Computed values

Crystal	Theory	Remark	Result
P6/mmm TaB2(10-11) on Ia-3 Lu2O3(110)	r²SCAN+rVV10 with HSE06 band edges	this method failed a lab check: a barrier's change between two metals on one substrate	electron barrier 1.96 eV; hole barrier 3.76 eV
Yb3Si5 on GaN(000-1)	DFT-r2SCAN	-	interface energy 0.87 J/m²